DFT results

Within mBEEF, tetragonal U3Si2C2 (space group I4/mmm, no. 139) is found to have a DOS within ~0.2 eV of EF of 1.102 states/eV per atom, a DOS spin polarization near EF of 66.80 % and a largest local spin magnetic moment μ_spin of 2.051 μ_B. monoclinic RuFeP4 (space group P2/m, no. 10) was studied in DFT (LDA) (remark: doubtful: the gap is so narrow that the bands may be inverted), where its hole eff. mass (directional harmonic avg.) equals 0.561 m_e. cubic RbFeCl3 (space group Pm-3m, no. 221) (uniaxial strain ∥ [001]: -1.5%) was studied in DFT (r2SCAN) (remark: doubtful: the average over energy may be far from the value at the Fermi level itself, and can even change the other way), where its DOS within ~0.4 eV of EF equals 0.568 states/eV per atom. rhombohedral MgLa2SiO6 (space group R-3, no. 148) was studied in SevenNet-0 (machine-learned potential), where its stiffness matrix element C44 equals 58.33 GPa, its Poisson's ratio νH in the Hill approximation equals 0.355, its longitudinal sound velocity vl (polycrystalline) equals 6.295 km/s, its aggregate shear-wave velocity VS equals 2.982 km/s and its Debye characteristic temperature from elastic data equals 443.5 K.